{"formula": "Se8Sn2TaZr", "sg": "P2/m", "case": "free-standing 2D crystal, 2 layers", "xc": "rVV10", "remark": "doubtful: the cells may differ in a second way, such as a distortion that only some of them made, so their differences needn't come from the stated change", "cleavage energy [J/m2]": 0.35}
{"formula": "BrClCuO2Sr2", "sg": "I4mm", "xc": "PBEsol+DMFT", "highest long-lived on-site d-electron moment in the paramagnetic (PM) phase [Bohr magnetons]": 0.812, "largest unscreened (instantaneous) d-shell local moment [Bohr magnetons]": 0.922}
{"formula": "Zn2SiO4", "sg": "I-42d", "case": "Ru substituting for Zn, 1 in 16", "xc": "PBEsol", "ΔE_sub [eV]": 5.25}
{"formula": "1T-PtSe2", "sg": "P-3m1", "case": "Y substituting for Pt, 1 in 9", "xc": "rVV10", "remark": "doubtful", "ΔE_sub [eV]": -2.11}
{"formula": "WAs2", "sg": "C2/m", "case": "Te substituting for W, 1 in 12", "xc": "r2SCAN", "ΔE_sub [eV]": 3.42}
{"formula": "AsCaMg2P", "sg": "P3m1", "case": "neutral Ca interstitial, 30-atom cell", "xc": "r2SCAN", "remark": "doubtful: the moment doesn't fit the electron count, so bands are partly filled on this k-mesh", "total magnetic moment per cell [Bohr magnetons]": 0.669, "largest atomic spin magnetic moment [Bohr magnetons]": 0.042}
{"formula": "CSi8Sn", "sg": "P1", "case": "neutral Sn interstitial, 30-atom cell", "xc": "r2SCAN", "largest displacement magnitude among host-lattice atoms [angstrom]": 1.198}
{"formula": "Ag3Al2Cu2", "sg": "R3m", "case": "Rh on the Cu site (next to 6 Ag and 6 Cu), 1 in 8", "xc": "r2SCAN", "cell parameter a [angstrom]": 2.827, "lattice constant c [angstrom]": 46.13, "avg. dopant–NN distance (12 neighbors) [angstrom]": 2.792, "relative change in volume per atom [%]": 0.274}
{"formula": "CsI3Zn", "sg": "C2/m", "xc": "HSE06", "calculated bandgap [eV]": 4.27}
{"formula": "As6LaY5", "sg": "C2/m", "case": "(010) surface plane, 12.3 Å film", "xc": "r2SCAN", "average distance from each atom to its closest neighbor [angstrom]": 2.854, "film thickness (nucleus to nucleus) [angstrom]": 10.58, "shortest interatomic distance [angstrom]": 2.790}
{"formula": "V6Cu3Ag", "sg": "Amm2", "xc": "PET-OMat-S (machine-learned potential)", "ΔHf [eV per atom]": 0.08}
{"formula": "Ge2NiTi", "sg": "P4/nmm", "xc": "PBEsol", "cell parameter a [angstrom]": 3.678, "lattice constant c [angstrom]": 8.388, "calculated density [g cm⁻³]": 7.372, "average distance from each atom to its closest neighbor [angstrom]": 2.505, "shortest interatomic distance [angstrom]": 2.370}
{"formula": "Al4Ni3Ru", "sg": "P4/mmm", "xc": "BEEF-vdW", "DOS near EF (about ±0.4 eV) [states/eV per atom]": 0.438}
{"formula": "C15 NbCr2", "sg": "Fd-3m", "case": "Ge substituting for Cr, 1 in 16", "xc": "r2SCAN", "cell parameter a [angstrom]": 6.911, "avg. dopant–NN distance (6 neighbors) [angstrom]": 2.516, "relative change in volume per atom [%]": 0.527}
{"formula": "Cu2Ga2Y", "sg": "P4/nmm", "case": "neutral vacant Ga site (5-fold site), 30-atom cell", "xc": "BEEF-vdW", "DOS near EF (about ±0.4 eV) [states/eV per atom]": 0.526}
{"formula": "MgTe3Zn2", "sg": "I-4m2", "case": "(100) surface plane, 8.7 Å film", "xc": "HISS", "calculated bandgap [eV]": 3.17}
{"formula": "AsCSb2Zr4", "sg": "P-3m1", "case": "(11-20) surface plane, 9.0 Å film", "xc": "HSE12s", "remark": "doubtful: it includes the strain energy of another functional's geometry", "surface formation energy [J/m2]": 1.43}
{"formula": "SScZr", "sg": "P4/nmm", "case": "In on the Sc site, 1 in 8", "xc": "LDA", "DOS near EF (about ±0.4 eV) [states/eV per atom]": 0.797}
{"formula": "AgIn8", "sg": "I4/mmm", "case": "(100) surface plane, 4.9 Å film", "xc": "LDA", "calculated bandgap [eV]": 0.00}
{"formula": "AsAuLa", "sg": "P3m1", "case": "neutral vacant La site, 27-atom cell, from the pure elements", "xc": "SevenNet-l3i5 (machine-learned potential)", "ΔEf [eV]": 2.95}
{"formula": "CaO4S", "sg": "P6422", "xc": "DD-r²SCANH", "calculated largest energy gap near the Fermi level [eV]": 10.38, "calculated HOMO-LUMO gap [eV]": 10.38}
{"formula": "PdAuBi6", "sg": "R-3", "case": "(11-20) surface, 10.5 Å film", "xc": "r²SCAN+SOC", "work function φ [eV]": 4.07}
{"formula": "InMgNiRh", "sg": "F-43m", "case": "(110) surface plane, 6.6 Å film", "xc": "LDA", "calculated bandgap [eV]": 0.00}
{"formula": "Fe3Pd4Ni", "sg": "C2/m", "case": "Al substituting for Fe (next to 4 Fe and 8 Pd), 1 in 12", "xc": "PBEsol", "DOS near EF (about ±0.4 eV) [states/eV per atom]": 0.856, "degree of spin polarisation around EF [%]": -57.71, "total magnetic moment per cell [Bohr magnetons]": 40.45, "largest atomic spin magnetic moment [Bohr magnetons]": 3.182}